Calculated properties

According to Quantum ESPRESSO (PBE), a 21 µm thick 3C-C layer with a doping concentration of 2 × 10¹⁵ cm⁻³ (remark: an upper limit) has a log₁₀ J_tun at breakdown of -20 A/cm².

At the VASP (mBJ) level, 1 µm of GaP, doped to 1e15 cm⁻³ (remark: an upper limit) shows a log₁₀ J_tun at breakdown of -20 A/cm².